First-principles data

PET-OMat-S (machine-learned potential) predicts that wurtzite InN ((10-10) plane strained biaxially by -1%) has an elastic strain energy of 2.180 meV per atom and an average in-plane stress (tensile positive) of -2.151 GPa.